DFT results

SbB7N8 (Cm), +1.5% uniaxial strain along [010] | PBE+D3(BJ) (remark: doubtful: the k-mesh, or the interpolation on it, may be too coarse) | density of states within about 0.4 eV of the Fermi level 0.043 states/eV per atom | energy relative to the unstrained cell 2.546 meV/atom | uniaxial stress, positive in tension 4.000 GPa
TiV2NbO8 (C2/m) | DFT (PBEsol) | density of states within about 0.4 eV of the Fermi level 0.494 states/eV per atom | spin polarisation near the Fermi level 89.62 % | largest spin moment on one atom 1.324 μB
WRuIr2O8 (Cmmm) | DFT-LDA | density of states within about 0.4 eV of the Fermi level 0.414 states/eV per atom
IrCo6 (Cmcm) | DFT-LDA | density of states within about 0.4 eV of the Fermi level 1.458 states/eV per atom | spin polarisation near the Fermi level -30.67 % | largest spin moment on one atom 1.630 μB
Hf5TiC2N4 (P-3m1) | r2SCAN meta-GGA | density of states within about 0.4 eV of the Fermi level 0.256 states/eV per atom
RbTeSeO6 (Imma) | DFT (PBE) | density of states within about 0.4 eV of the Fermi level 0.093 states/eV per atom
Co3IrSiGe (Pm) | revPBE | density of states within about 0.4 eV of the Fermi level 0.897 states/eV per atom | spin polarisation near the Fermi level -25.43 % | largest spin moment on one atom 1.019 μB
In6P2As3Sb (P3m1), +2% biaxial strain in the (0001) plane | r2SCAN meta-GGA | density of states within about 0.4 eV of the Fermi level 0.431 states/eV per atom | energy relative to the unstrained cell 5.738 meV/atom | mean in-plane stress, positive in tension 1.867 GPa
NbW3Se8 (Imm2), +1.5% shear strain between [001] and [010] | PBE+D3(BJ) (remark: doubtful) | density of states within about 0.4 eV of the Fermi level 0.265 states/eV per atom
ordered SnS1.25Te0.75 (Cm), +3% biaxial strain in the (100) plane, other dimensions held | DFT-LDA | density of states within about 0.4 eV of the Fermi level 0.247 states/eV per atom
Ta4WTi2C7 (Cm) | DFT (PBE) (remark: doubtful: the average over energy may be far from the value at the Fermi level itself, and can even change the other way) | density of states within about 0.4 eV of the Fermi level 0.323 states/eV per atom
PbGe5C2 (P3m1), at 1.5 GPa | GFN1-xTB (tight binding) | density of states within about 0.4 eV of the Fermi level 0.174 states/eV per atom
Ti4Se3Te5 (Pm), on the lattice of Mo4Se3Te5 | r2SCAN+D3(BJ) | density of states within about 0.4 eV of the Fermi level 0.441 states/eV per atom
Ba2LaCu3O7 (Pmmm) | r2SCAN meta-GGA | density of states within about 0.4 eV of the Fermi level 0.340 states/eV per atom
ordered Hf0.25Ti0.75Si (Pmn2_1), -1.5% biaxial strain in the (001) plane, other dimensions held | DFT-LDA (remark: doubtful: the average over energy may be far from the value at the Fermi level itself, and can even change the other way) | density of states within about 0.4 eV of the Fermi level 0.346 states/eV per atom
Ge2Bi4Se3Te5 (R3m) | optB88-vdW | density of states within about 0.4 eV of the Fermi level 0.399 states/eV per atom